First-principles data

With r²SCAN, we obtain for Ca3In2Ge4 in C2/m a cell parameter a of 12.49 Å, a b of 4.184 Å, a lattice parameter c of 9.077 Å, a theoretical density of 4.850 g/cm^3, a mean nearest-neighbour distance of 2.778 Å and a β (conventional cell) of 112.5 deg. Calculations on Zn7S3Se4 in Imm2 (+1% isotropic strain within the (001) plane) with MACE-MPA-0+D3(BJ) (machine-learned potential) yield a mean atomic volume of 21.5 A^3/atom. With GGA-PBEsol, we obtain for ordered Si1.5Ge0.5C in C222 (under 9 GPa) a DOS near EF (about ±0.4 eV) of 0.123 states/eV per atom. Calculations on fluorite-type BiO2 with AM05 (remark: doubtful: it includes the strain energy of another functional's geometry) yield an energy relative to the rutile phase of 69.21 meV/atom. With rVV10, we obtain for Mo2Re2S3Te5 in P3m1 (under 0.5 GPa) a DOS near EF (about ±0.4 eV) of 0.496 states/eV per atom, a spin polarization near the Fermi level of 4.03 % and a max. atomic spin moment ms of 0.208 μB. With r2SCAN-L, we obtain for BeAg2SnTe4 in P1 (remark: doubtful: it includes the strain energy of another functional's geometry) an energy difference ΔE with respect to the I-42m ordered configuration of 10.40 meV/atom. Calculations on Sr2InBiO2Te3 in Cm with r2SCAN+rVV10 yield a directional harmonic mean hole mass ⟨1/mh*⟩⁻¹ of 0.419 mₑ. With SevenNet-l3i5+D3(BJ) (machine-learned potential), we obtain for NaMgYI6 in P312 an elastic modulus C44 of 7.31 GPa, a VRH Poisson's ratio of 0.337, a longitudinal wave velocity of the polycrystalline aggregate of 2.673 km/s, a shear sound speed (polycrystalline) of 1.326 km/s and a θD from elastic constants of 132.7 K. With r²SCAN, we obtain for Pb4SSe3 in R-3m a theoretical density of 7.930 g/cm^3, a mean nearest-neighbour distance of 3.054 Å, a cell parameter a of 4.332 Å, a lattice parameter c of 42.43 Å and a ⟨d⟩ from the Pb site to its 6 NNs of 3.063 Å. Calculations on Ta2ReS4Se2 in P3m1 with rev-vdW-DF2 yield a calculated E_gap of 0.00 eV. Calculations on SrCr2V2O8 in P1 with r²SCAN yield a magnetization M of 0.61 μB per atom. With PBEsol+SOC, we obtain for CrPt4 in P-1 (-3.6% isotropic strain within the (100) plane) a calculated E_gap of 0.00 eV. With TASK, we obtain for α-UH2O4 a directional harmonic mean hole mass ⟨1/mh*⟩⁻¹ of 1.765 mₑ. With GGA-PBEsol, we obtain for K2MnFeC6N6 in Fm-3m a lowest optical phonon frequency at Γ (imaginary shown as negative) of -40.42 cm-1. Calculations on C4Se6 in P21/c with DFT-LDA yield a calculated E_gap of 1.06 eV. Calculations on Ru6Al5Sn in Cmmm with PET-MAD-S 1.6 (machine-learned potential) yield a mean atomic volume of 13.8 A^3/atom.